{"compound": "wurtzite gallium mononitride", "system": "(Sc_Ga + B_Ga) complex, charge +1, spin 1/2, about Cs symmetry, nucleus: Ga with 4 N at 1.92 to 1.96 Å, 1.96 Å from the atom with the most spin", "method": "DD-PBE0 on HSE06 geometries", "remark": "the isotropic part lacks core polarization", "isotropic ⁶⁹Ga hyperfine coupling a [MHz]": -88.5, "axial ⁶⁹Ga hyperfine coupling b (A∥ = a + 2b) [MHz]": 2.96}